DFT results

Crystal	Case	Theory	Remark	Base-10 logarithm of the per-site net rate in s⁻¹ at 150 °C, assuming no competing reactions	Base-10 logarithm of the per-site net rate in s⁻¹ at 250 °C, assuming no competing reactions	Base-10 logarithm of the per-site net rate in s⁻¹ at 350 °C, assuming no competing reactions
methylated amorphous SiO2 with 2.8 Si-CH3/nm² and 1.4 OH/nm² (model of SiOCH)	reaction [C4H12NSi]* + Ru(chd)(CO)3 → [C4H12NSi]Ru(chd)(CO)2* + CO (Ru(chd)(CO)3 = tricarbonyl(1,3-cyclohexadiene)ruthenium) at a full inhibitor layer of bis(dimethylamino)dimethylsilane (bound by SiMe2(NMe2)2 + H* → SiC4H12N* + C2H7N; 0.7 per nm²), surface cell area 1.45 nm², p = 10 Pa	transition-state theory on HSE06-D3(BJ)//r²SCAN+rVV10	not checked against measurements; an unconfirmed saddle; one patch of a glass that a learned potential made; the slab may have a lower form; with estimated vibrations	-17.3	-14.3	-12.2